Within TASK, the H interstitial near the amorphous HfO₂/monolayer MoS₂ interface (0.3 Å into the monolayer MoS2 from interface 1, bonded to 1 O at charge +1, bonded to 1 Hf at charge -1) (remark: one site in one model; one charge is only metastable; its depth differs with its charge; the same calculation in HSE06 missed its lab check) is found to have a transition level above valence band of monolayer MoS2 (+1/-1) of 2.59 eV.